Relaxed structures from a DFT study of interstitial O near the interface of Al2SiO5 on GaN(0001)

They can include metastable forms and reference structures, such as a clean host or a free molecule. Learned potentials proposed many of the starting structures, and made any amorphous part.

A periodic cell (Al30Ga75H4N75O77Si15), relaxed in r2SCAN:
276
Lattice="11.4785 0 0 -0.4415 11.47 0 0.5053 -0.5656 23.5528" pbc="T T T"
N 3.58 0.911 0.031
N 10.301 7.829 0.037
N 0.989 10.108 0.032
N 0.465 1.667 0.058
N 2.695 3.956 0.079
N 8.087 5.551 0.074
N 7.221 8.626 0.056
N 9.383 10.864 0.072
N 1.866 7.067 0.277
Ga 8.453 0.711 0.499
Ga 5.374 1.5 0.498
Ga 7.569 3.732 0.539
Ga 10.677 3.008 0.629
Ga 4.507 4.525 0.575
Ga 9.887 6.01 0.606
Ga 6.718 6.83 0.623
Ga 3.731 7.552 0.633
Ga 5.839 9.856 0.569
Ga 2.798 10.545 0.602
Ga 2.243 2.182 0.684
Ga 1.403 5.216 0.711
Ga 8.943 9.063 0.7
Ga -0.327 11.379 0.703
Ga 0.512 8.388 0.789
N 8.467 0.683 2.48
N 5.391 1.448 2.479
N 7.595 3.739 2.509
N 5.836 9.886 2.535
N 2.292 2.19 2.612
N 10.684 2.985 2.582
N 4.507 4.502 2.551
N 1.424 5.271 2.643
N 9.83 6.04 2.573
N 6.727 6.809 2.582
N 3.638 7.562 2.598
N 8.944 9.095 2.628
N 2.748 10.612 2.565
N -0.347 11.382 2.628
N 0.531 8.356 2.699
Ga 6.712 0.19 3.171
Ga 3.641 0.923 3.197
Ga 0.522 1.705 3.243
Ga 8.907 2.465 3.166
Ga 5.832 3.23 3.159
Ga 2.759 3.985 3.22
Ga 11.129 4.761 3.238
Ga 8.049 5.522 3.179
Ga 4.961 6.279 3.199
Ga 7.152 8.597 3.2
Ga 4.079 9.351 3.208
Ga 9.35 10.893 3.218
Ga 1.879 7.062 3.252
Ga 10.246 7.813 3.272
Ga 0.996 10.138 3.278
N 6.719 0.183 5.132
N 8.923 2.462 5.125
N 5.834 3.23 5.119
N 8.048 5.522 5.139
N 4.952 6.285 5.15
N 3.63 0.93 5.157
N 0.535 1.696 5.192
N 2.748 3.983 5.171
N 11.137 4.757 5.178
N 1.869 7.061 5.197
N 10.255 7.826 5.209
N 7.154 8.595 5.155
N 4.07 9.356 5.162
N 0.987 10.132 5.215
N 9.364 10.889 5.167
Ga 11.566 -0.084 5.84
Ga 8.482 0.69 5.79
Ga 5.391 1.456 5.776
Ga 2.308 2.204 5.815
Ga 10.683 2.974 5.791
Ga 7.598 3.735 5.763
Ga 4.515 4.505 5.782
Ga 1.431 5.268 5.8
Ga 9.811 6.032 5.793
Ga 6.714 6.8 5.771
Ga 3.645 7.566 5.802
Ga 0.552 8.343 5.834
Ga 8.917 9.104 5.805
Ga 5.831 9.868 5.793
Ga 2.757 10.624 5.836
N 8.496 0.686 7.74
N 5.381 1.461 7.723
N 10.694 2.974 7.74
N 7.601 3.732 7.716
N 4.504 4.509 7.73
N 1.434 5.272 7.745
N 9.828 6.036 7.731
N 6.707 6.798 7.72
N 3.647 7.563 7.745
N 5.826 9.869 7.745
N 11.561 -0.095 7.802
N 2.302 2.2 7.782
N 0.566 8.358 7.787
N 8.927 9.096 7.755
N 2.748 10.616 7.794
Ga 6.716 0.197 8.341
Ga 8.049 5.532 8.311
Ga 3.641 0.924 8.41
Ga 0.52 1.696 8.397
Ga 8.933 2.472 8.372
Ga 5.824 3.245 8.36
Ga 2.752 4.003 8.389
Ga 11.15 4.757 8.358
Ga 4.947 6.281 8.399
Ga 1.89 7.056 8.386
Ga 10.271 7.824 8.365
Ga 7.153 8.579 8.364
Ga 4.07 9.327 8.427
Ga 9.344 10.867 8.431
Ga 0.988 10.139 8.473
N 8.071 5.547 10.236
N 6.71 0.225 10.264
N 8.945 2.487 10.332
N 5.816 3.262 10.304
N 11.165 4.753 10.307
N 1.899 7.052 10.316
N 10.305 7.813 10.302
N 7.141 8.566 10.3
N 3.638 0.917 10.376
N 0.501 1.691 10.359
N 2.742 4.004 10.356
N 4.94 6.259 10.355
N 4.069 9.299 10.377
N 9.306 10.852 10.411
N 0.978 10.172 10.486
Ga 7.597 3.793 10.848
Ga 5.403 1.464 10.932
Ga 2.287 2.205 10.879
Ga 1.433 5.299 10.948
Ga 9.829 6.039 10.851
Ga 6.716 6.778 10.891
Ga 0.583 8.32 10.931
Ga 5.843 9.882 10.891
Ga 11.484 -0.067 11.049
Ga 8.436 0.71 10.962
Ga 10.695 3.004 10.972
Ga 4.503 4.506 11.031
Ga 8.905 9.013 11.011
Ga 3.641 7.523 11.105
Ga 2.815 10.594 11.107
H 9.001 8.628 12.486
O 6.025 10.341 12.598
O 2.238 2.095 12.74
O 7.571 3.835 12.695
O 9.789 5.673 12.696
O 6.841 6.415 12.678
O 0.976 8.184 12.734
O 8.35 1.089 12.828
O 5.456 1.812 12.79
O 1.186 5.457 12.846
O 11.088 0.375 12.899
O 11.099 3.158 12.874
O 4.176 4.16 12.897
O 3.579 7.081 12.883
O 3.331 10.479 12.868
Al 7.111 2.263 13.397
Al 0.617 1.782 13.501
Al 11.142 4.833 13.471
Al 8.188 5.433 13.502
Al 3.87 2.247 13.59
Al 2.156 6.661 13.769
Al 9.509 0.192 13.884
O 8.149 10.1 14.002
Si 6.463 10.086 14.087
Si 0.564 8.834 14.158
Al 6.363 7.056 14.286
Si 4.294 4.771 14.423
O 10.505 8.897 14.447
O 1.348 10.219 14.403
Si 2.884 10.816 14.362
O 8.139 7.048 14.612
O 5.95 8.663 14.631
O 3.459 0.915 14.653
O 5.57 5.607 14.837
Al 8.849 8.645 14.838
O 8.73 4.489 14.887
O 6.488 -0.263 15.139
O 7.108 2.415 15.064
O 4.101 3.261 15.121
O 2.951 5.502 15.057
O 1.162 7.553 15.053
O 0.784 1.738 15.171
O 11.182 5.247 15.239
O 9.725 0.765 15.463
O 3.568 10.287 15.815
Si 9.759 4.756 16.023
Al 0.086 6.757 16.39
O 8.658 9.255 16.408
Al 5.638 -0.376 16.634
Al 1.058 0.846 16.559
Si 6.673 2.444 16.557
Al 3.648 2.382 16.717
O 5.31 1.52 16.819
O 10.1 3.372 16.849
O 0.75 10.598 16.822
O 1.743 3.507 16.948
Al 2.769 5.006 16.9
Al 9.489 1.372 17.013
O 9.72 6.114 16.954
O 6.6 3.893 17.209
O 2.686 0.99 17.293
O 1.495 6.188 17.301
O 11.18 8.154 17.369
Al 2.669 10.668 17.356
O 7.762 1.599 17.502
O 3.962 6.626 17.576
Al 11.7 3.238 17.706
O 3.994 3.878 17.724
O 6.761 6.784 17.701
O 6.541 10.132 17.731
Si 8.156 9.707 17.818
O 11.305 1.391 17.872
Si 0.4 9.443 17.921
O 2.047 9.088 18.107
O 9.362 -0.272 18.232
Al 8.466 6.739 18.238
Al 2.473 7.372 18.221
O 4.221 10.818 18.188
Si 5.358 6.91 18.462
Al 5.548 4.083 18.575
O 8.459 8.457 18.813
Al 10.754 0.145 19.243
O 11.307 4.046 19.188
O 4.989 8.308 19.219
Al 5.445 10.069 19.198
O 11.274 10.21 19.17
O 8.829 5.3 19.273
Al 7.52 1.72 19.355
O 9.139 2.525 19.415
O 5.389 5.601 19.509
O 6.187 2.818 19.627
Si 9.744 4.067 19.679
O 2.076 6.921 19.792
O 7.054 0.077 19.925
O 10.677 0.878 20.899
Si 2.544 6.329 21.146
O 5.346 10.03 21.074
O 2.318 4.731 21.237
O 11.442 5.913 21.203
O 1.722 -0.404 21.327
O 7.636 1.929 21.334
O 1.402 2.567 21.309
O 10.068 3.735 21.302
O 9.344 7.39 21.326
O 6.347 7.53 21.343
O 2.942 9.071 21.267
O 8.032 9.914 21.34
O 4.594 2.634 21.404
O 0.221 8.621 21.38
Al 9.412 2.086 21.539
Si 6.229 2.929 21.498
Al 0.405 4.24 21.519
O 6.712 4.467 21.48
Al 5.723 5.885 21.486
O 4.091 6.659 21.463
Al 4.601 8.458 21.542
Si 6.732 10.841 21.465
Al 7.906 8.202 21.71
Al 0.829 0.978 21.752
Al 3.026 3.21 21.784
Si 10.863 7.277 21.793
Si 1.515 9.534 21.787
O 1.857 6.924 22.516
H 4.029 0.336 22.564
H 8.568 5.002 22.605
H 9.897 10.223 22.605
N 7.16 -0.333 23.256
N 9.455 1.916 23.434
N 6.306 2.695 23.409
N 11.701 4.183 23.49
N 5.501 5.724 23.52
N 4.619 8.738 23.497

A periodic cell (Al30Ga75H4N75O77Si15), relaxed in r2SCAN:
276
Lattice="11.4785 0 0 -0.4415 11.47 0 0.5053 -0.5656 23.5528" pbc="T T T"
N 3.564 0.93 0.041
N 4.918 6.267 0.017
N 0.971 10.148 0.049
N 0.44 1.675 0.072
N 2.663 3.97 0.093
N 8.04 5.558 0.095
N 10.255 7.855 0.071
N 7.201 8.589 0.053
N 9.355 10.873 0.082
Ga 8.44 0.733 0.5
Ga 5.366 1.494 0.498
Ga 10.659 3.021 0.649
Ga 7.543 3.736 0.557
Ga 4.473 4.496 0.607
Ga 1.385 5.305 0.635
Ga 9.846 6.01 0.613
Ga 6.657 6.818 0.642
Ga 3.586 7.537 0.554
Ga 5.834 9.835 0.584
Ga 2.787 10.571 0.616
Ga 2.219 2.2 0.695
Ga 0.555 8.343 0.674
Ga 8.901 9.081 0.724
Ga -0.359 11.388 0.723
N 8.454 0.691 2.483
N 5.381 1.443 2.483
N 7.58 3.741 2.525
N 3.595 7.564 2.55
N 5.832 9.881 2.543
N 2.274 2.194 2.62
N 10.671 2.986 2.596
N 4.488 4.494 2.571
N 1.406 5.297 2.591
N 9.806 6.043 2.573
N 6.698 6.808 2.596
N 0.54 8.341 2.604
N 8.925 9.101 2.641
N 2.737 10.622 2.572
N -0.366 11.382 2.64
Ga 6.701 0.189 3.175
Ga 3.629 0.929 3.203
Ga 8.894 2.47 3.177
Ga 5.817 3.226 3.169
Ga 2.727 3.998 3.203
Ga 11.123 4.772 3.219
Ga 8.028 5.526 3.186
Ga 4.922 6.287 3.182
Ga 1.862 7.065 3.24
Ga 10.253 7.819 3.236
Ga 7.138 8.591 3.214
Ga 4.062 9.342 3.185
Ga 0.983 10.121 3.247
Ga 9.331 10.898 3.227
Ga 0.509 1.704 3.251
N 6.712 0.182 5.137
N 8.915 2.462 5.134
N 5.825 3.23 5.128
N 8.039 5.525 5.144
N 4.935 6.29 5.14
N 4.062 9.353 5.149
N 3.623 0.933 5.161
N 0.527 1.696 5.197
N 2.731 3.99 5.161
N 11.132 4.761 5.165
N 1.858 7.065 5.186
N 10.258 7.83 5.183
N 7.147 8.593 5.165
N 0.978 10.124 5.193
N 9.355 10.89 5.174
Ga 11.563 -0.088 5.833
Ga 8.475 0.69 5.796
Ga 5.385 1.455 5.779
Ga 2.301 2.209 5.811
Ga 10.678 2.978 5.788
Ga 7.591 3.737 5.766
Ga 4.501 4.509 5.772
Ga 1.421 5.273 5.796
Ga 9.808 6.038 5.78
Ga 6.699 6.798 5.768
Ga 3.634 7.57 5.799
Ga 0.546 8.344 5.831
Ga 8.916 9.099 5.798
Ga 5.82 9.867 5.793
Ga 2.747 10.62 5.822
N 8.496 0.685 7.746
N 5.383 1.461 7.726
N 10.694 2.974 7.738
N 7.602 3.732 7.72
N 4.501 4.511 7.726
N 1.432 5.275 7.743
N 9.829 6.039 7.723
N 6.703 6.794 7.717
N 3.643 7.566 7.745
N 5.821 9.867 7.748
N 11.564 -0.097 7.799
N 2.302 2.202 7.778
N 0.567 8.359 7.784
N 8.93 9.091 7.751
N 2.746 10.616 7.787
Ga 6.716 0.194 8.343
Ga 8.05 5.533 8.31
Ga 3.642 0.924 8.404
Ga 0.522 1.695 8.393
Ga 8.935 2.472 8.374
Ga 5.824 3.248 8.357
Ga 2.749 4.003 8.384
Ga 11.149 4.757 8.354
Ga 4.944 6.283 8.396
Ga 1.889 7.058 8.388
Ga 10.275 7.823 8.367
Ga 7.154 8.575 8.356
Ga 4.064 9.329 8.432
Ga 9.347 10.863 8.426
Ga 0.991 10.139 8.473
N 8.08 5.545 10.237
N 6.718 0.22 10.268
N 8.954 2.485 10.336
N 5.825 3.264 10.303
N 11.172 4.747 10.304
N 1.905 7.053 10.32
N 10.318 7.811 10.306
N 7.149 8.56 10.292
N 3.65 0.921 10.37
N 0.511 1.688 10.358
N 2.744 4.001 10.352
N 4.947 6.264 10.353
N 4.065 9.302 10.392
N 9.314 10.847 10.406
N 0.99 10.172 10.49
Ga 9.84 6.035 10.849
Ga 5.417 1.465 10.926
Ga 2.296 2.202 10.877
Ga 7.606 3.792 10.854
Ga 1.438 5.298 10.943
Ga 6.725 6.775 10.894
Ga 0.595 8.323 10.946
Ga 5.851 9.874 10.879
Ga 11.492 -0.071 11.043
Ga 8.448 0.706 10.959
Ga 10.707 2.999 10.976
Ga 4.507 4.51 11.017
Ga 8.911 9.009 11.007
Ga 3.646 7.519 11.113
Ga 2.823 10.61 11.12
H 9.004 8.617 12.48
O 6.026 10.282 12.597
O 2.271 2.056 12.746
O 7.593 3.828 12.704
O 9.814 5.659 12.692
O 6.861 6.41 12.682
O 1.027 8.212 12.75
O 8.367 1.072 12.826
O 5.491 1.81 12.791
O 1.194 5.463 12.838
O 11.105 0.362 12.893
O 11.134 3.143 12.882
O 4.181 4.178 12.873
O 3.591 7.077 12.896
O 3.33 10.626 12.894
Al 7.146 2.255 13.415
Al 0.64 1.755 13.51
Al 11.164 4.822 13.478
Al 8.218 5.431 13.499
Al 3.905 2.248 13.56
Al 2.163 6.654 13.773
Al 9.532 0.179 13.879
O 8.17 10.089 13.999
Si 6.486 10.065 14.083
Si 0.606 8.845 14.181
Al 6.401 7.055 14.297
Si 4.306 4.783 14.406
O 10.541 8.933 14.429
Si 2.911 10.863 14.416
O 1.4 10.217 14.468
O 8.182 7.049 14.595
O 5.979 8.654 14.665
O 3.522 0.976 14.752
O 5.565 5.632 14.839
Al 8.893 8.642 14.825
O 8.764 4.501 14.892
O 6.507 -0.27 15.114
O 7.209 2.396 15.087
O 4.19 3.256 15.061
O 2.932 5.453 15.054
O 1.179 7.541 15.067
O 0.834 1.645 15.168
O 11.222 5.232 15.245
O 9.738 0.76 15.457
O 3.607 10.304 15.845
Si 9.798 4.759 16.026
Al 0.139 6.758 16.428
O 8.707 9.232 16.407
Al 3.803 2.233 16.546
Al 1.129 0.926 16.649
Si 6.754 2.43 16.577
Al 5.252 11.056 16.632
O 5.42 1.456 16.802
O 10.063 3.392 16.908
Al 2.666 4.895 16.874
O 9.774 6.134 16.94
O 0.816 10.65 16.924
Al 9.524 1.327 17.018
O 1.552 3.517 16.951
O 6.544 3.852 17.233
O 2.771 1.011 17.325
O 1.517 6.175 17.393
O 6.835 6.912 17.449
O 11.214 8.179 17.366
Al 2.711 10.658 17.409
O 7.835 1.617 17.558
O 3.929 3.768 17.584
O 3.971 6.65 17.597
O 6.598 10.174 17.707
Al 11.611 3.268 17.824
Si 8.199 9.712 17.805
O 11.303 1.411 17.935
Si 0.451 9.44 17.965
O 9.415 -0.283 18.223
Al 8.493 6.787 18.153
Si 5.436 7.041 18.217
O 2.085 9.052 18.163
O 4.275 10.818 18.207
Al 2.494 7.305 18.407
Al 5.41 3.965 18.571
O 8.47 8.466 18.815
O 5.121 8.342 19.105
O 8.814 5.383 19.244
O 5.815 5.674 19.176
Al 5.516 10.085 19.199
O 11.277 10.174 19.217
Al 10.778 0.125 19.279
O 11.28 4.148 19.285
Al 7.532 1.724 19.408
O 9.121 2.608 19.517
O 6.151 2.757 19.636
Si 9.693 4.159 19.727
O 4.665 5.059 19.947
O 7.141 0.041 19.963
O 2.095 6.98 20.015
O 10.651 0.916 20.908
O 5.358 9.996 21.066
O 1.701 -0.347 21.311
O 1.383 2.584 21.307
O 2.309 4.74 21.325
O 9.371 7.275 21.314
O 7.622 1.955 21.358
O 10.046 3.883 21.354
O 6.288 7.438 21.366
O 2.918 9.108 21.362
O 8.025 9.794 21.363
Al 9.394 2.174 21.539
O 4.578 2.564 21.452
Si 6.202 2.928 21.509
Al 0.432 4.251 21.545
O 6.674 4.474 21.508
O 0.321 6.072 21.476
Si 2.357 6.377 21.487
O 0.212 8.668 21.463
Si 6.761 10.769 21.489
Al 5.55 5.823 21.601
O 3.982 6.763 21.595
Al 4.575 8.467 21.622
Al 7.879 8.073 21.7
Al 0.795 1.014 21.774
Al 3.027 3.211 21.795
Si 1.498 9.619 21.825
Si 10.857 7.336 21.871
H 4.019 0.368 22.573
H 8.499 5 22.628
H 9.863 10.224 22.616
N 7.164 -0.351 23.256
N 9.441 1.941 23.434
N 6.289 2.692 23.434
N 2.268 6.53 23.401
N 11.664 4.183 23.506
N 4.604 8.754 23.543

A periodic cell (Al30Ga75H4N75O77Si15), relaxed in r2SCAN:
276
Lattice="11.4785 0 0 -0.4415 11.47 0 0.5053 -0.5656 23.5528" pbc="T T T"
N 3.564 0.93 0.041
N 4.918 6.267 0.017
N 0.971 10.148 0.049
N 0.44 1.675 0.072
N 2.663 3.969 0.093
N 8.04 5.558 0.095
N 10.255 7.855 0.07
N 7.201 8.589 0.053
N 9.355 10.872 0.082
Ga 8.44 0.733 0.5
Ga 5.366 1.494 0.498
Ga 10.659 3.021 0.649
Ga 7.543 3.736 0.557
Ga 4.473 4.496 0.607
Ga 1.385 5.305 0.635
Ga 9.846 6.01 0.613
Ga 6.657 6.818 0.642
Ga 3.586 7.536 0.554
Ga 5.834 9.835 0.583
Ga 2.787 10.571 0.616
Ga 2.219 2.2 0.695
Ga 0.555 8.343 0.674
Ga 8.901 9.081 0.724
Ga -0.359 11.387 0.723
N 8.454 0.691 2.483
N 5.381 1.443 2.483
N 7.58 3.741 2.525
N 3.595 7.564 2.55
N 5.832 9.881 2.543
N 2.274 2.194 2.62
N 10.671 2.986 2.596
N 4.488 4.494 2.571
N 1.406 5.297 2.591
N 9.806 6.043 2.573
N 6.698 6.808 2.596
N 0.54 8.34 2.604
N 8.925 9.101 2.641
N 2.737 10.622 2.572
N -0.366 11.382 2.64
Ga 6.701 0.189 3.175
Ga 3.629 0.929 3.202
Ga 8.894 2.47 3.177
Ga 5.817 3.226 3.169
Ga 2.727 3.998 3.203
Ga 11.123 4.772 3.219
Ga 8.028 5.526 3.186
Ga 4.922 6.287 3.182
Ga 1.862 7.065 3.24
Ga 10.253 7.819 3.236
Ga 7.138 8.591 3.214
Ga 4.062 9.342 3.185
Ga 0.983 10.121 3.247
Ga 9.331 10.898 3.227
Ga 0.509 1.704 3.251
N 6.712 0.182 5.137
N 8.915 2.462 5.134
N 5.825 3.23 5.128
N 8.039 5.524 5.144
N 4.935 6.29 5.14
N 4.062 9.352 5.149
N 3.623 0.933 5.161
N 0.527 1.695 5.197
N 2.731 3.989 5.161
N 11.132 4.761 5.165
N 1.858 7.064 5.186
N 10.258 7.83 5.183
N 7.147 8.593 5.165
N 0.978 10.124 5.193
N 9.355 10.89 5.174
Ga 11.563 -0.089 5.833
Ga 8.475 0.69 5.796
Ga 5.385 1.455 5.779
Ga 2.301 2.209 5.81
Ga 10.678 2.978 5.788
Ga 7.591 3.737 5.766
Ga 4.501 4.509 5.772
Ga 1.421 5.273 5.796
Ga 9.808 6.038 5.78
Ga 6.699 6.798 5.768
Ga 3.634 7.57 5.799
Ga 0.546 8.344 5.83
Ga 8.916 9.099 5.798
Ga 5.82 9.866 5.793
Ga 2.747 10.62 5.822
N 8.496 0.685 7.746
N 5.383 1.461 7.726
N 10.694 2.974 7.738
N 7.602 3.732 7.72
N 4.501 4.511 7.726
N 1.432 5.275 7.743
N 9.829 6.039 7.723
N 6.703 6.793 7.717
N 3.643 7.566 7.745
N 5.821 9.866 7.748
N 11.564 -0.098 7.799
N 2.302 2.202 7.778
N 0.567 8.359 7.784
N 8.93 9.091 7.751
N 2.746 10.616 7.787
Ga 6.716 0.194 8.343
Ga 8.05 5.532 8.31
Ga 3.642 0.924 8.404
Ga 0.522 1.695 8.393
Ga 8.935 2.472 8.374
Ga 5.824 3.248 8.357
Ga 2.749 4.003 8.384
Ga 11.149 4.757 8.354
Ga 4.944 6.283 8.396
Ga 1.889 7.058 8.388
Ga 10.275 7.823 8.367
Ga 7.154 8.575 8.356
Ga 4.064 9.329 8.432
Ga 9.347 10.863 8.426
Ga 0.991 10.139 8.473
N 8.08 5.545 10.237
N 6.718 0.22 10.268
N 8.954 2.485 10.336
N 5.824 3.264 10.303
N 11.172 4.747 10.304
N 1.905 7.052 10.32
N 10.318 7.811 10.306
N 7.149 8.56 10.292
N 3.65 0.921 10.37
N 0.511 1.688 10.358
N 2.744 4.001 10.352
N 4.947 6.263 10.353
N 4.065 9.302 10.392
N 9.314 10.847 10.406
N 0.99 10.172 10.49
Ga 9.84 6.035 10.849
Ga 5.417 1.465 10.926
Ga 2.296 2.201 10.877
Ga 7.606 3.791 10.854
Ga 1.437 5.297 10.943
Ga 6.725 6.775 10.894
Ga 0.595 8.322 10.946
Ga 5.851 9.873 10.879
Ga 11.492 -0.071 11.043
Ga 8.448 0.706 10.959
Ga 10.707 2.999 10.976
Ga 4.507 4.51 11.017
Ga 8.911 9.008 11.007
Ga 3.647 7.519 11.113
Ga 2.823 10.609 11.12
H 9.003 8.617 12.48
O 6.026 10.281 12.597
O 2.271 2.056 12.746
O 7.593 3.828 12.704
O 9.814 5.659 12.692
O 6.861 6.41 12.682
O 1.027 8.212 12.75
O 8.367 1.072 12.826
O 5.491 1.81 12.791
O 1.193 5.463 12.838
O 11.105 0.362 12.893
O 11.134 3.143 12.882
O 4.181 4.177 12.873
O 3.591 7.077 12.896
O 3.33 10.626 12.894
Al 7.146 2.255 13.415
Al 0.64 1.754 13.51
Al 11.164 4.821 13.478
Al 8.218 5.431 13.499
Al 3.905 2.247 13.56
Al 2.163 6.654 13.773
Al 9.532 0.179 13.879
O 8.17 10.089 13.999
Si 6.486 10.065 14.083
Si 0.606 8.845 14.181
Al 6.401 7.055 14.297
Si 4.306 4.783 14.406
O 10.541 8.933 14.429
Si 2.91 10.863 14.416
O 1.4 10.217 14.468
O 8.182 7.049 14.595
O 5.979 8.654 14.665
O 3.523 0.976 14.752
O 5.565 5.631 14.839
Al 8.893 8.642 14.825
O 8.764 4.501 14.892
O 6.507 -0.27 15.114
O 7.209 2.396 15.087
O 4.19 3.256 15.061
O 2.932 5.452 15.054
O 1.179 7.541 15.067
O 0.834 1.645 15.168
O 11.222 5.232 15.245
O 9.738 0.76 15.457
O 3.607 10.304 15.845
Si 9.798 4.759 16.026
Al 0.139 6.758 16.428
O 8.707 9.232 16.406
Al 3.804 2.233 16.545
Al 1.129 0.926 16.649
Si 6.754 2.429 16.577
Al 5.252 11.056 16.632
O 5.421 1.456 16.802
O 10.063 3.392 16.908
Al 2.666 4.894 16.874
O 9.774 6.134 16.94
O 0.816 10.65 16.924
Al 9.524 1.326 17.018
O 1.551 3.517 16.951
O 6.544 3.852 17.233
O 2.772 1.011 17.325
O 1.517 6.175 17.393
O 6.836 6.912 17.449
O 11.215 8.179 17.366
Al 2.711 10.658 17.409
O 7.835 1.617 17.558
O 3.929 3.768 17.584
O 3.971 6.65 17.597
O 6.598 10.173 17.707
Al 11.61 3.268 17.825
Si 8.199 9.711 17.805
O 11.303 1.41 17.935
Si 0.451 9.44 17.965
O 9.415 -0.283 18.223
Al 8.494 6.787 18.152
Si 5.436 7.041 18.217
O 2.085 9.052 18.163
O 4.275 10.818 18.207
Al 2.494 7.305 18.407
Al 5.409 3.965 18.571
O 8.47 8.465 18.815
O 5.122 8.341 19.105
O 8.814 5.383 19.244
O 5.815 5.674 19.176
Al 5.516 10.085 19.199
O 11.277 10.174 19.217
Al 10.778 0.125 19.279
O 11.279 4.148 19.285
Al 7.532 1.724 19.408
O 9.121 2.608 19.517
O 6.151 2.757 19.636
Si 9.693 4.159 19.727
O 4.665 5.059 19.947
O 7.141 0.041 19.963
O 2.095 6.98 20.015
O 10.651 0.916 20.908
O 5.358 9.996 21.066
O 1.701 -0.347 21.311
O 1.383 2.583 21.307
O 2.309 4.74 21.324
O 9.371 7.275 21.314
O 7.621 1.954 21.358
O 10.046 3.883 21.355
O 6.287 7.437 21.366
O 2.918 9.108 21.362
O 8.025 9.793 21.363
Al 9.394 2.173 21.539
O 4.577 2.564 21.452
Si 6.202 2.928 21.509
Al 0.432 4.251 21.544
O 6.674 4.474 21.508
O 0.321 6.072 21.475
Si 2.357 6.377 21.487
O 0.212 8.668 21.463
Si 6.761 10.769 21.489
Al 5.549 5.823 21.601
O 3.982 6.763 21.595
Al 4.575 8.467 21.622
Al 7.879 8.072 21.7
Al 0.794 1.014 21.774
Al 3.027 3.211 21.795
Si 1.498 9.619 21.824
Si 10.857 7.336 21.871
H 4.019 0.368 22.573
H 8.5 5 22.628
H 9.862 10.224 22.616
N 7.164 -0.351 23.256
N 9.441 1.941 23.434
N 6.289 2.692 23.434
N 2.268 6.53 23.401
N 11.664 4.183 23.506
N 4.604 8.754 23.543
